Computed values

Q: What does LDA give for In4GaAlAs6 in P3m1 (+0.8% biaxial strain in the (0001) plane)?
A: The strain perpendicular to the (0001) plane is -0.470 %.

Q: What does SCAN give for AuAgCu₂In₂ in P6̄m2?
A: The DOS near E_F (about ±0.2 eV) is 0.223 states/eV per atom.

Task: estimate the SCAN result for Cd₃HgZn₂Te₆ in P3m1.
Answer: calculated lowest direct band-gap energy E_dir 0.395 eV

Q: What does LDA give for Hg₃ZnTe₄ in P4̄m2 (+2.4% (001) biaxial strain)?
A: The lowest Γ-point phonon frequency excluding acoustic modes (imaginary reported as negative) is 21.47 cm-1.